First-principles data

| Compound | Symmetry | Case | Method | Remark | Result |
|---|---|---|---|---|---|
| LaCrGe3 | P63/mmc, No. 194 | (10-11) slab, terminated by 2 Ge over Cr | DFT (r2SCAN) | - | work function 4.84 eV |
| CaVxZr1−xO3 (x = 0.375) | Pnma, No. 62 | disordered solid solution | r2SCAN+U | - | volume 12.2 A^3/atom |
| CaBiO3 | R3, No. 146 | (11-20) slab, terminated by O over O and O, from the bulk band edges | DFT (r2SCAN) | - | ionization potential 5.41 eV |
| TaxTi1−xB2 (x = 0.75) | P6/mmm, No. 191 | disordered solid solution | DFT (r2SCAN) | - | heat of mixing -25.4 meV per atom; interaction parameter of mixing Ω_mix -0.406 eV per shared site; mass density 10.45 g/cc; V/V_Vegard − 1 0.1 % |
| HfZrO4 | Pc, No. 7 | V_O–H_i complex, alloy with ordered site occupancy | DFT (r2SCAN) | the atom fills the vacancy | complex binding energy (V_O⁰ + H_i⁺¹ -> (V_O–H_i)⁺¹, > 0 is attractive) 2.62 eV |
| β-Zr2O(PO4)2 | - | (201) slab, terminated by O (out of ZrO) over 2 O, OP, Zr (out of ZrO) and O, from the bulk band edges | DFT (r2SCAN) | - | CBM depth below vacuum 3.71 eV |
| La2MgPt2Zn3 | Cm, No. 8 | (100) slab, terminated by La over 2 Zn | DFT (r2SCAN) | - | work function 2.52 eV |
| Au2In | I4/mmm, No. 139 | (110) slab, terminated by Au2In over Au2In | DFT (r2SCAN) | - | change in distance of the outermost Au atoms from the slab midplane on relaxation 0.00 Å; change in distance of the outermost In atoms from the slab midplane on relaxation 0.04 Å |
| Sr3GeN3 | R-3, No. 148 | (0001) slab, terminated by 3 Sr over Ge, from the bulk band edges | DFT (r2SCAN) | - | CBM depth below vacuum 2.23 eV |
| BaTeSe3 | Pnma | (001) surface, ending in Se over Ba, from the bulk band edges | hybrid DFT (HSE06) | - | ionization potential 5.05 eV |
| Sr2InTaO6 | C2/m, No. 12 | (11-1) slab, terminated by Sr1.5O1.5 (out of Sr2O2) over O, from the bulk band edges | hybrid DFT (HSE06) | - | ionization potential 5.35 eV |
| Nb3Cl8 | P-3m1 | - | hybrid DFT (HSE06) | - | calculated band gap of the monolayer 1.15 eV |
| Ruddlesden-Popper Ba2ZrO4 | - | point defect V_O, 4e (0, 0, 0.16), under optimal growth conditions for forming this defect | r2SCAN with HSE06 band edges | further charges may be stable | defect formation energy E^f for a mid-gap Fermi level -1.57 eV |
| Sr4Se3S | R-3m | N on Se's site, site 6c at 0 0 0.25, in the growth that favours it most | r2SCAN+rVV10 with HSE06 band edges | - | formation energy (charge +1, Fermi level at VBM) 1.16 eV; formation energy (charge 0, Fermi level at VBM) 1.65 eV; formation energy (charge -1, Fermi level at VBM) 3.05 eV |
| CdSiSb2 | I-42d | Sb on Cd's site | r2SCAN+rVV10 with HSE06 band edges | further charges may be stable | luminescence band width at 300 K for capture of a hole by the defect with charge -1 0.22 eV |
| Ca6HfO8 | Fm-3m, No. 225 | point defect N_O, reduced coordinates (0.22, 0, 0), position 24e | r2SCAN with HSE06 band edges | - | FWHM at 300 K of the luminescence from electron capture by a centre of charge 0 0.64 eV |